DFT results

SevenNet-0 (machine-learned potential) gives In4AlSb3As2 (No. 44) (on the lattice of Ga4AlSb3As2) (remark: without LO-TO splitting) a highest-frequency Γ mode without LO–TO splitting of 342 cm⁻¹.
PBEsol predicts that Ag6CuNiIn4 (Cm) has an average distance d_avg from Cu to the 12 nearest atoms of 2.881 Å and an average distance d_avg from Ni to the 12 nearest atoms of 2.873 Å.